DFT results

monoclinic LiTaO3 (space group C2/m)
functional: r2SCAN meta-GGA
electron density of states mass: 3.6 m_e
effective density of conduction states at 300 K: 1.7e+20 per cm³
distance to the next conduction band: 0.62 eV
hole mass: 9.0 m_e
hole density of states mass: 9.3 m_e
effective density of valence states at 300 K: 7.2e+20 per cm³

monoclinic Mg(BF4)2 (space group C2/m)
functional: r2SCAN+rVV10
electron density of states mass: 0.63 m_e
effective density of conduction states at 300 K: 1.3e+19 per cm³
distance to the next conduction band: 4.01 eV
hole mass: 15 m_e
hole density of states mass: 12 m_e
effective density of valence states at 300 K: 1.1e+21 per cm³

tetragonal Tl2CuBr4 (space group P4/mmm)
functional: r2SCAN+rVV10
electron density of states mass: 13 m_e
effective density of conduction states at 300 K: 1.2e+21 per cm³
distance to the next conduction band of its spin: 2.16 eV
hole mass: 0.74 m_e
hole density of states mass: 0.72 m_e
effective density of valence states at 300 K: 1.5e+19 per cm³

monoclinic Na3Er2BiTe6 (space group C2/m)
functional: r2SCAN+rVV10
electron density of states mass: 1.3 m_e
effective density of conduction states at 300 K: 3.9e+19 per cm³
distance to the next conduction band: 0.07 eV
hole mass: 1.3 m_e
hole density of states mass: 2.2 m_e
effective density of valence states at 300 K: 8e+19 per cm³

xenotime-type LuPO4
functional: r2SCAN meta-GGA
electron density of states mass: 0.47 m_e
effective density of conduction states at 300 K: 8.2e+18 per cm³
distance to the next conduction band: 0.45 eV
hole mass: 3.4 m_e
hole density of states mass: 4.4 m_e
effective density of valence states at 300 K: 2.3e+20 per cm³

C36H34N2 (space group P-1)
functional: r2SCAN+rVV10
electron density of states mass: 10 m_e
effective density of conduction states at 300 K: 8.1e+20 per cm³
distance to the next conduction band: 0.33 eV
hole mass: 2.7 m_e
hole density of states mass: 4.4 m_e
effective density of valence states at 300 K: 2.3e+20 per cm³

CsSn2VBr8 (space group P-1)
functional: r2SCAN+U+rVV10
electron density of states mass: 2.6 m_e
effective density of conduction states at 300 K: 1.1e+20 per cm³
distance to the next conduction band of its spin: 1.14 eV
distance to the conduction bottom of the other spin: 1.28 eV
hole mass: 2.1 m_e
hole density of states mass: 2.3 m_e

BaFe2(P2O7)2 (space group P-1)
functional: r2SCAN+U
electron density of states mass: 21 m_e
effective density of conduction states at 300 K: 2.4e+21 per cm³
distance to the next conduction band of its spin: 0.04 eV
hole mass: 11 m_e
hole density of states mass: 10 m_e
effective density of valence states at 300 K: 8e+20 per cm³

triclinic Sr10CoFe4Mo5O30 (space group P1)
functional: r2SCAN+U
electron density of states mass: 2.6 m_e
effective density of conduction states at 300 K: 1.1e+20 per cm³
distance to the next conduction band of its spin: 0.01 eV
distance to the conduction bottom of the other spin: 0.20 eV
hole mass: 3.1 m_e
hole density of states mass: 5.3 m_e

orthorhombic NbIBrCl2 (space group Immm)
functional: r2SCAN+rVV10
electron density of states mass: 3.0 m_e
effective density of conduction states at 300 K: 1.3e+20 per cm³
distance to the next conduction band: 0.22 eV
hole mass: 15 m_e
hole density of states mass: 19 m_e
effective density of valence states at 300 K: 2e+21 per cm³

orthorhombic RbY2CuS4 (space group Cmcm)
functional: r2SCAN meta-GGA
electron density of states mass: 0.91 m_e
effective density of conduction states at 300 K: 2.2e+19 per cm³
distance to the next conduction band: 0.00 eV
hole mass: 1.1 m_e
hole density of states mass: 1.4 m_e
effective density of valence states at 300 K: 4.1e+19 per cm³

C9H12N2O5 (space group P21)
functional: r2SCAN+rVV10
electron density of states mass: 9.5 m_e
effective density of conduction states at 300 K: 7.3e+20 per cm³
distance to the next conduction band: 0.00 eV
hole mass: 18 m_e
hole density of states mass: 23 m_e
effective density of valence states at 300 K: 2.7e+21 per cm³

β-NaN3
functional: r2SCAN meta-GGA
electron density of states mass: 3.3 m_e
effective density of conduction states at 300 K: 1.5e+20 per cm³
distance to the next conduction band: 1.44 eV
hole mass: 3.5 m_e
hole density of states mass: 5.8 m_e
effective density of valence states at 300 K: 3.5e+20 per cm³

KCuHgS2 (space group P2/c)
functional: r2SCAN+rVV10
electron density of states mass: 0.55 m_e
effective density of conduction states at 300 K: 1e+19 per cm³
distance to the next conduction band: 0.13 eV
hole mass: 1.1 m_e
hole density of states mass: 1.1 m_e
effective density of valence states at 300 K: 3.1e+19 per cm³

C12H10Cl2N2 (space group P21/c)
functional: r2SCAN+rVV10
electron density of states mass: 6.9 m_e
effective density of conduction states at 300 K: 4.5e+20 per cm³
distance to the next conduction band: 0.00 eV
hole mass: 4.9 m_e
hole density of states mass: 4.4 m_e
effective density of valence states at 300 K: 2.3e+20 per cm³

rhombohedral Sc6OsO12 (space group R-3)
functional: r2SCAN meta-GGA
electron density of states mass: 3.5 m_e
effective density of conduction states at 300 K: 1.7e+20 per cm³
distance to the next conduction band of its spin: 0.59 eV
hole mass: 33 m_e
hole density of states mass: 17 m_e
effective density of valence states at 300 K: 1.8e+21 per cm³

BaSr3Np2N6 (space group C2/m)
functional: r2SCAN meta-GGA
electron density of states mass: 0.75 m_e
effective density of conduction states at 300 K: 1.6e+19 per cm³
distance to the next conduction band of its spin: 0.53 eV
hole mass: 13 m_e
hole density of states mass: 9.3 m_e
effective density of valence states at 300 K: 7.2e+20 per cm³

β-Li3PO4 (space group Pmn21)
functional: r2SCAN meta-GGA
electron density of states mass: 0.62 m_e
effective density of conduction states at 300 K: 1.2e+19 per cm³
distance to the next conduction band: 2.18 eV
hole mass: 4.8 m_e
hole density of states mass: 4.4 m_e
effective density of valence states at 300 K: 2.3e+20 per cm³

steedeite (NaMn2H2Si3BO11)
functional: r2SCAN+U
electron density of states mass: 0.30 m_e
effective density of conduction states at 300 K: 4.1e+18 per cm³
distance to the next conduction band of its spin: 2.32 eV
distance to the conduction bottom of the other spin: 0.35 eV
hole mass: 3.8 m_e
hole density of states mass: 4.7 m_e

trigonal Cs3LaBi2O6 (space group P-3m1)
functional: r2SCAN+rVV10
electron density of states mass: 3.9 m_e
effective density of conduction states at 300 K: 1.9e+20 per cm³
distance to the next conduction band: 0.00 eV
hole mass: 2.2 m_e
hole density of states mass: 5.2 m_e
effective density of valence states at 300 K: 2.9e+20 per cm³

langbeinite-type Rb2Mn2(SO4)3
functional: r2SCAN+U
electron density of states mass: 0.50 m_e
effective density of conduction states at 300 K: 8.9e+18 per cm³
distance to the next conduction band of its spin: 0.19 eV
hole mass: 34 m_e
hole density of states mass: 14 m_e
effective density of valence states at 300 K: 1.3e+21 per cm³

orthorhombic CsKPtSe2 (space group Imm2)
functional: r2SCAN+rVV10
electron density of states mass: 2.6 m_e
effective density of conduction states at 300 K: 1e+20 per cm³
distance to the next conduction band: 1.84 eV
hole mass: 1.2 m_e
hole density of states mass: 1.4 m_e
effective density of valence states at 300 K: 4e+19 per cm³

orthorhombic NdP5O14
functional: r2SCAN meta-GGA
electron density of states mass: 0.57 m_e
effective density of conduction states at 300 K: 1.1e+19 per cm³
distance to the next conduction band: 0.33 eV
hole mass: 26 m_e
hole density of states mass: 11 m_e
effective density of valence states at 300 K: 9.2e+20 per cm³

cubic FrAgH2 (space group Fd-3m)
functional: r2SCAN meta-GGA
electron density of states mass: 0.24 m_e
effective density of conduction states at 300 K: 2.9e+18 per cm³
distance to the next conduction band: 1.39 eV
hole mass: 1.4 m_e
hole density of states mass: 8.9 m_e
effective density of valence states at 300 K: 6.6e+20 per cm³

α-KrF2
functional: r2SCAN+rVV10
electron density of states mass: 2.7 m_e
effective density of conduction states at 300 K: 1.1e+20 per cm³
hole mass: 3.5 m_e
hole density of states mass: 16 m_e
effective density of valence states at 300 K: 1.6e+21 per cm³
distance to the next valence band: 0.00 eV

cubic Rb2SeBr6 (space group Fm-3m)
functional: r2SCAN+rVV10
electron density of states mass: 0.91 m_e
effective density of conduction states at 300 K: 2.2e+19 per cm³
distance to the next conduction band: 1.25 eV
hole mass: 1.5 m_e
hole density of states mass: 6.1 m_e
effective density of valence states at 300 K: 3.8e+20 per cm³

C8H4Cl12CuN6 (space group P-1)
functional: r2SCAN+rVV10
electron density of states mass: 10 m_e
effective density of conduction states at 300 K: 8.4e+20 per cm³
distance to the next conduction band of its spin: 0.73 eV
distance to the conduction bottom of the other spin: 0.67 eV
hole density of states mass: 13 m_e
effective density of valence states at 300 K: 1.1e+21 per cm³

monoclinic Rb3LiOsO4 (space group C2/c)
functional: r2SCAN meta-GGA
electron density of states mass: 13 m_e
effective density of conduction states at 300 K: 1.2e+21 per cm³
distance to the next conduction band of its spin: 0.00 eV
hole mass: 42 m_e
hole density of states mass: 18 m_e
effective density of valence states at 300 K: 1.9e+21 per cm³

monoclinic LaP5 (space group P2_1/m)
functional: r2SCAN meta-GGA
electron density of states mass: 0.66 m_e
effective density of conduction states at 300 K: 1.4e+19 per cm³
distance to the next conduction band: 0.67 eV
hole mass: 0.79 m_e
hole density of states mass: 1.1 m_e
effective density of valence states at 300 K: 2.9e+19 per cm³

triclinic C20H14F4O4 (space group P-1)
functional: r2SCAN+rVV10
electron density of states mass: 14 m_e
effective density of conduction states at 300 K: 1.3e+21 per cm³
distance to the next conduction band: 1.90 eV
hole mass: 5.0 m_e
hole density of states mass: 4.8 m_e
effective density of valence states at 300 K: 2.7e+20 per cm³

triclinic C30H32N2 (space group P-1)
functional: r2SCAN+rVV10
electron density of states mass: 5.8 m_e
effective density of conduction states at 300 K: 3.5e+20 per cm³
distance to the next conduction band: 0.01 eV
hole density of states mass: 17 m_e
effective density of valence states at 300 K: 1.8e+21 per cm³
distance to the next valence band: 0.12 eV

rhombohedral CmTlPo2 (space group R-3m)
functional: r2SCAN+rVV10
electron density of states mass: 1.7 m_e
effective density of conduction states at 300 K: 5.7e+19 per cm³
distance to the next conduction band of its spin: 0.19 eV
hole mass: 0.26 m_e
hole density of states mass: 0.26 m_e
effective density of valence states at 300 K: 3.3e+18 per cm³